{"compound": "Sn substituting for Ru at the Σ5 (310)[001] symmetric tilt grain boundary in CsCl-type RuAl", "system": "1.18 solute atoms per nm²", "method": "PBEsol", "remark": "not checked against measurements", "segregation energy from the same sort of site in bulk RuAl (negative if bound) (most stable site) [eV]": -0.97}